Calculated properties

r2SCAN meta-GGA gives As substituting for Se in CdCr2Se4 (I41/amd) (1 in 16) a net spin magnetisation per cell of 23.02 μ_B and a highest spin magnetic moment among all atomic sites of 3.171 μ_B.
GGA-PBE gives V_Mn[0] in CaMnCoP2 (I-4m2, no. 119) (25-site supercell, all Δμ = 0 relative to the elemental phases) (remark: doubtful: it includes the strain energy of another functional's geometry) a formation energy E_f of 0.9 eV.
SCAN gives TaNb2C3 (I4/mmm, no. 139) a density of states N(E) averaged over approximately EF ± 0.2 eV of 0.292 states/eV per atom.
r2SCAN meta-GGA predicts that Te_Cd[0] (next to 2 Se and 2 Te) in Cd3SeTe2 (C2, no. 5) (supercell of 24 atoms) has a density of states N(E) averaged over approximately EF ± 0.4 eV of 0.033 states/eV per atom.
rev-vdW-DF2 predicts that a two-dimensional (2D) nanosheet of 2H-WS2 (2 monolayers) has a cleavage energy Ecl of 0.4 J m⁻².
r2SCAN meta-GGA predicts that rhombohedral CrBr3 has a magnetic moment of 0.8 μ_B/atom. In experiments on it, the saturation moment per atom is 0.75 μB (BiI3 type, saturation magnetization, easy axis c).
r2SCAN meta-GGA gives Zn2CdSSe2 (P1) a ρ_calc of 5.100 g/cm^3, an average nearest-neighbor distance of 2.421 Å, a lattice constant a of 6.994 Å, a b-axis lattice constant of 7.018 Å, a lattice parameter c of 7.742 Å and an avg. distance from Cd to its 4 NNs of 2.605 Å.
GGA-PBE predicts that Pt2Pd4GeSi2 (Amm2, no. 38) has a density of states N(E) averaged over approximately EF ± 0.4 eV of 0.218 states/eV per atom.